With PET-OMAD-S (machine-learned potential), we obtain for ordered Ba0.5Sr0.5Si2 (C2221, #20) a shear modulus (Hill average) of 32.99 GPa, a Young's modulus (Hill average) of 82.63 GPa, a highest zone-centre vibration of the computed cell of 394.2 cm⁻¹, an energy of mixing from BaSi2 and SrSi2 in the P4332 structure of -0.093 meV/atom, a Poisson's ratio (Hill average) of 0.252 and a longitudinal speed of sound in a polycrystal of 5.037 km/s.
Calculations on ordered MgTe0.5Se0.5 (P4/nmm, #129) (4 + 4 superlattice) with HSE06 yield a computed band gap of 1.41 eV.
With HSE06+D3, we obtain for Li2H6S3O (Cm, #8) a volume of 13.9 Å³/atom.
With PBEsol, we obtain for W2CuPd3 (Pmm2, #25) a density of states within about 0.2 eV of the Fermi level of 0.553 states/eV per atom, a shear modulus (Hill average) of 106.6 GPa, a Young's modulus (Hill average) of 281.1 GPa, a Poisson's ratio (Hill average) of 0.319, a longitudinal speed of sound in a polycrystal of 5.239 km/s and a transverse speed of sound in a polycrystal of 2.700 km/s.